DFT results

intermetallic Nb4Pd7Pt5 in Cm, No. 8 by optB88-vdW (remark: doubtful: it includes the strain energy of another functional's geometry) -> NbPt3–NbPd3 mixing energy (Pmmn endmembers as reference) -32.50 meV per atom